First-principles data

compound & space group & system & theory & remark & result \\
\hline
gallium zinc oxide (amorphous, 5 Ga per 1 Zn) & - & O atom (bonded to 2 Ga and 1 Zn at 1.79 to 2.09 Å), defect-free, quenched sample 6 & r2SCAN & such values missed their lab check; a learned potential made the glass & electric quadrupole coupling constant C_Q of the O-17 nucleus 4.87 MHz; electric field gradient asymmetry parameter 0.75 \\
(0001) surface of β-Si3N4 with NH2 and NH coverages of 6.0 and 6.0 nm⁻² & - & N atom (in Cl4H3N2Si2; bonded to 2 H and N; donating an H bond to N) of the adsorbed product of the step N-Si(SiCl3)Cl2* + N2H4 → N-Si(SiCl3)Cl(NHNH2)* + HCl (earlier: Si2Cl6 binds at N-H and loses Cl as HCl; SiCl3 = trichlorosilyl), coverage 0.67 per nm² & HSE06 ΔSCF on r²SCAN+rVV10 geometries & its lab check passed, but had no case like this; the product may have lower forms & binding energy Eb of the nitrogen 1s level with respect to the vacuum level of the surface without adsorbates (calibrated to one measured line) 404.32 eV; ΔBE(N 1s) vs. the substrate peak 3.89 eV \\
amorphous Nb2O5 & - & one triplet O2 molecule, at one cell's lowest site, centred 2.83 Å from the nearest atom of the undisturbed glass, closest contact O to Nb 2.82 Å & rev-vdW-DF2 on r²SCAN+rVV10 geometries & not checked against measurements; a learned potential made the glass; the search can miss sites where the gas takes an electron or reacts & dissolution energy (referenced to the free gas, negative if favorable) -0.30 eV \\
hafnium carbide & Fm-3m, cubic & Li diffusion by exchange with a vacancy, on Hf's site, paired with a vacancy of Hf & optB86b-vdW on r²SCAN geometries & not checked against measurements; activation energies built on it missed their lab check & migration barrier in all three dimensions 4.78 eV; maximum saddle-point energy of the dopant-moving jumps, with the lowest dopant–vacancy pair as zero 1.96 eV \\
SrTiO3 glass & - & reaction Sr-O + NH3 → Sr-NH2 + H-O of one molecule with one Sr-O bond, at one 2.41 Å bond picked for a low transition state, with the attacked Sr bonded to 7 O, and the leaving O to 2 Ti and 1 Sr at angles of 106° and 159° to the bond & PBE0-D3(BJ) on r²SCAN+rVV10 geometries & the same calculation in r2SCAN+rVV10 missed its lab check on reaction energies; a learned potential made the glass; other bonds change too; the search is unsure in glasses with a metal; the attacked bond doesn't fully break & reaction energy ΔE referenced to the isolated molecule and the bare glass, negative if favorable 0.12 eV \\
Cl_O defect in a-Ga-Zn-O (Ga/Zn = 1/1) & - & mean over sites & r2SCAN & a learned potential made the glass; not checked against measurements; some of its traps are shallow in r2SCAN, and may ionise in a larger cell & transition level ε(-1/+1) measured down from the CBM -0.36 eV \\
hydroxylated monoclinic HfO2(-111) surface (2.3 terminal OH/nm², 2.3 bridging OH/nm²) & - & C atom (bonded to 3 H and C; one of 2 alike) of intact adsorbed acetylacetone (enol), coverage 0.76 per nm² & PBEsol ΔSCF on r²SCAN+rVV10 geometries & not checked against measurements; at best metastable, as a reacted form is lower; a bond of the surface opens & C 1s BE shift relative to the free Hacac molecule (C bonded to 3 H and C), 2-atom average -1.39 eV \\
gaseous CoF(tmeda) & - & name: fluoro(tetramethylethylenediamine)cobalt & ωB97M-V//ωB97X-D3(BJ) & not checked against measurements; the ion is at best metastable & adiabatic electron affinity for forming the anion as weakly bound fragments -0.23 eV \\
an extra Li atom in amorphous Ti47N33O20 & - & relaxed from the largest voids, mean over sites & RPBE on r²SCAN geometries & not checked against measurements; a learned potential made the glass & dissolution energy relative to bulk Li -0.54 eV \\
Al2O3/GaN(0001) & - & Al atom (bonded to 1 H at 1.61 Å and 4 O at 1.83 to 1.99 Å; bonded to the added H; 4.7 Å into the amorphous Al2O3 from the interface at the Ga face (0001) of GaN) at interstitial H (charge -1; 4.2 Å into the amorphous Al2O3 from the interface at the Ga face (0001) of GaN) in a stack & PBEsol ΔSCF on HSE06 geometries & atoms' shifts narrowly missed their lab check; one small model of the interface; the glass has partly ordered; the frozen core made Al's shifts 12% off in test molecules & aluminum 2p binding energy minus its average over the interior of the amorphous Al2O3 lacking the defect -0.98 eV; aluminum 2p chemical shift excluding final-state screening, referred to the average photoemission line inside the amorphous Al2O3 film without the defect -0.80 eV; Al 2p final-state shift, referenced to the mean peak position in the interior of the pristine amorphous Al2O3 -0.18 eV \\
reaction MoOF4(g) + 5/3 CH3CH(CH3)OH(g) → Mo(s) + 3/2 CH3C(CH3)O(g) + 1/2 CO2(g) + 1/6 H2O(g) + 4 HF(g) & - & - & optB88-vdW//rev-vdW-DF2 & this method missed its lab check, putting depositions too far uphill & E_elec(products) − E_elec(reactants) 3.27 eV; reaction free energy at 200 °C with each gas at 1 bar 0.64 eV; reaction free energy at 300 °C with each gas at 1 bar 0.14 eV; reaction free energy at 400 °C with each gas at 1 bar -0.36 eV \\
ceria (cerium dioxide) & - & Ir replacing Ce & r2SCAN & this charge state isn't settled & nearest-neighbor Ir-O distance (charge state +3) 1.85 Å; displacement of Ir from the lattice site in charge state +3 0.28 Å; nearest-neighbor Ir-O distance (charge state +2) 1.94 Å; displacement of Ir from the lattice site in charge state +2 0.22 Å; nearest-neighbor Ir-O distance (charge state 0) 2.09 Å; displacement of Ir from the lattice site in charge state 0 0.01 Å \\
intermediate in the aqueous oxidation of the Si-C bond of Si(OH)2F-CH2SiH3 (a cluster model of SiC or SiCO) by H2O2 & - & 3 further explicit waters, etchant at 1 mol/L, multistep oxidation; at this point: adduct & B3LYP-D4/C-PCM & - & Si–C_LG distance (LG: leaving group) 1.871 Å \\
nickel & Fm-3m, cubic & free-standing [100] NW (diameter 1 nm), 26 atoms per repeat, 300 K, current along the wire, by projection on atomic spheres & PBEsol & a lower magnetic state may have been missed & relative contribution of under-coordinated atoms to the ballistic conductance 74.0 % \\
InGaZnO4 in the amorphous phase & - & O atom (bonded to 2 In and 1 Zn; 2.97 Å from the defect) at an O vacancy holding one H (charge -1; as H on metal; the missing O was bonded to 1 In, 2 Ga and 1 Zn; nearest metals Zn at 1.9 Å, Ga at 1.9 Å, In at 2.5 Å, Ga at 2.9 Å and Ga at 3.1 Å) & r2SCAN & such values missed their lab check; a learned potential made the glass; it may ionize in a larger cell; metals trap two of the electrons, and in HSE06 such forms are almost never as stable as charge +1; includes a lasting rearrangement of the glass & electric quadrupole coupling constant C_Q of the O-17 nucleus 4.98 MHz; electric field gradient asymmetry parameter 0.41 \\
zinc-blende Si0.5Ge0.5 & - & B replacing Ge complexed with P replacing Ge, an ordered alloy, charge 0, Cs symmetry, local vibrational mode: the 2nd highest of 10 & RPBE at r²SCAN's lattice & - & harmonic wavenumber for a supercell of 64 lattice sites with single-k-point sampling 610 1/cm \\
unsaturated bond on a Ga atom bonded to three N atoms, close to the interface of SiO2 on the polar faces of GaN & - & 0.7 Å into the GaN from interface 1, the Ga face, (0001), of GaN against SiO2, total charge 0, reaction: Ga• + HF → Ga-F + H & LC-ωPBE & one path at one site in one model; not checked against measurements & ΔE_rxn (separated reactants → separated products) 0.50 eV \\
Al_5/SiO2(101) (α-cristobalite, 2.4 OSiMe3 nm⁻², 2.4 OH nm⁻²) & - & lowest form found, unreacted with the surface & rev-vdW-DF2 & the same calculation in r2SCAN+rVV10 missed its lab check; may include a change of the surface itself; an atom lies within the surface; rests on an intact structure that is metastable against reacting with the surface & energy per atom relative to the bulk metal 1.50 eV; cluster binding energy per atom with respect to atoms in vacuum (> 0 if bound) 1.85 eV; splitting energy into 3-atom + 2-atom adsorbed clusters 2.69 eV \\
reaction Rh(hfac)(CO)* → Rh(hfac)* + CO* on Rh(100) & - & hfac: hexafluoroacetylacetonate & rev-vdW-DF2 & - & stretched Rh-C bond length in the TS geometry (bond breaking) 2.78 Å; magnitude of the TS imaginary frequency with the slab atoms held fixed 103 1/cm; net atomic Bader charges summed over the adsorbate in the transition state -1.07 e; ΔZPE‡ (forward) -0.02 eV \\
amorphous In-Ga-Zn oxide (In:Ga:Zn = 1:4:1) & - & Ga atom (neighbours O at 1.79, 1.83 and 1.83 Å; H at 1.76 Å; nearest metal Ga at 3.16 Å; 1.76 Å from the defect) at an O vacancy holding one H (charge +1; as H on metal; the missing O was bonded to 3 Ga; nearest metals Ga at 1.8 Å, Ga at 2.0 Å, Ga at 2.5 Å, Ga at 3.4 Å and In at 3.6 Å) & r²SCAN ΔSCF & not checked against measurements; a learned potential made the glass; without the cell's charged background, about 0.2 eV higher per unit of positive charge & Ga 2p core-level binding energy shift relative to the Ga average in the defect-free film 0.33 eV \\
indium gallium oxide (amorphous, 1 In per 2 Ga) & - & O atom (bonded to 2 In and 1 Ga; 2.99 Å from the defect) at interstitial H (charge +1; as a hydroxyl; nearest metals Ga at 2.5 Å, Ga at 2.6 Å, Ga at 2.8 Å, Ga at 2.9 Å and In at 3.1 Å) & HSE06 on r²SCAN geometries & such values missed their lab check; a learned potential made the glass; includes a lasting rearrangement of the glass & electric quadrupole coupling constant C_Q of the O-17 nucleus 5.62 MHz \\
silicon & Fd-3m, cubic & N replacing Si at the coherent twin interface with (111) twin plane, charge 0, with its carrier, as in a heavily doped crystal & r2SCAN & - & magnetic moment of N at the site nearest the fault plane 0.06 μB; local magnetic moment on N in the bulk-like region away from the fault 0.06 μB \\
(CH3)2NNH2* → N(CH3)2* + NH2* on CH2CHCHCH2/Ru(0001) (CH2CHCHCH2 precoverage = 2.0 nm⁻²) & - & 1.02 nm² cell & rev-vdW-DF2 & this method missed its lab check on clean surfaces' barriers & activation energy from the adsorbed reactant 0.28 eV; difference in gas-referenced transition-state energy between the covered and clean surfaces (covered − clean) 0.55 eV \\
α-In2Se3-type AlInS2Se monolayer, atomic planes S/Al/Se/In/S from bottom to top & - & the polar form is the one with its fourfold metal below, uniform polarization reversal at fixed lattice, starting with the fourfold metal below and sixfold above, s is the path length over all atoms & r²SCAN+rVV10 & not checked against measurements & E − E_start at s = 2.5 Å 114.6 meV per 5-atom cell; E − E_start at s = 2.87 Å 157.5 meV per 5-atom cell; E − E_start at s = 3.24 Å 182.7 meV per 5-atom cell; E − E_start at s = 3.58 Å 186.8 meV per 5-atom cell; E − E_start at s = 3.97 Å 174.0 meV per 5-atom cell; E − E_start at s = 4.33 Å 157.0 meV per 5-atom cell \\
cleavage of the Si–O bond of Si(OH)F2-OH by H3PO4 in the presence of H3O⁺ in water & - & 3 further explicit waters, etchant at 1 mol/L, its parts already together, associative path & ωB97M-V/C-PCM//B3LYP-D4 & this method missed its lab check & Gibbs free energy barrier at 25 °C (largest rise from the reactants or any preceding minimum) 55.1 kJ/mol; log10 of the Eyring rate constant per bond (s⁻¹) at 25 °C and 1 M preassociated etchant 3.1 \\
clean (-111)-oriented monoclinic ZrO2 surface & - & surface Zr atom (bonded to 6 O and H; 0.9 Å below the adsorbate-free surface's top heavy atom) beside intact adsorbed SiH3(NiPr2), coverage 0.75 per nm² & r²SCAN ΔSCF on r²SCAN+rVV10 geometries & its lab check passed, but had no case like this; less sure for a transition metal in a compound & ΔBE(Zr 3d5/2) vs. the substrate peak -0.40 eV; initial-state Zr 3d5/2 chemical shift referenced to the substrate signal -0.43 eV; Zr 3d5/2 final-state shift vs. the substrate line 0.03 eV \\
uncovered InP(110) & - & band of the antisymmetric deformation of CH3 bonded to N (3 modes per cell) at the reacting site after the step SiMe3(NMe2) → SiMe3* + NMe2*, 1.5 nm² cell & rev-vdW-DF2 & not checked against measurements; the product may have lower forms & absolute IR intensity A per cell (E-field perpendicular to the surface) 3.3 km/mol \\
4H-silicon carbide & P6_3mc, hexagonal & C-on-Si antisite defect complexed with Mg replacing Si, 4H polytype, charge +1, Cs symmetry & HSE06 at r²SCAN's lattice & the ground state's spin is unsure & d_min(C–C) at the defect 1.421 Å \\
PtSSe-on-GaS heterobilayer in the AbbA BcA stacking, PtSSe planes Se-Pt-S bottom to top & - & sites lettered from the bottom, anions in capitals, strained to a common lattice & optB86b-vdW & not checked against measurements & valence band edge referenced to the upper vacuum level -6.502 eV; conduction-band minimum (CBM) measured from the upper-surface vacuum level -4.966 eV \\
aqueous [La(H3SiO4)2(H2O)6]⁺ & - & square antiprismatic, singlet, ligand bound by 2 O, protonated at O ×6; ligand, in any protonation state: silicate & ωB97M-V/SMD//B3LYP-D4 with no outer waters & - & HOMO level -10.382 eV; lowest unoccupied molecular orbital (LUMO) energy (state may be diffuse) 0.297 eV; continuum solvation energy -497.0 kJ/mol; electric dipole moment with respect to the center of mass 23.32 D \\
gas-phase reaction BF2CH3 + HF → BF3 + CH4 & - & - & PW6B95-D3(BJ)//ωB97X-D3(BJ) & the same calculation in ωB97M-V missed its lab check on activation energies & activation enthalpy at 298 K relative to the separated reactants on the singlet surface 101.1 kJ/mol \\
CH3C(CH3)NCCHN* → CH3C(CH2)NCCHN* + H* on Co/Si-terminated CoSi2(110) & - & - & r²SCAN+rVV10//rev-vdW-DF2 & the same calculation in rev-vdW-DF2 missed its lab check & activation energy from the adsorbed reactant 1.03 eV \\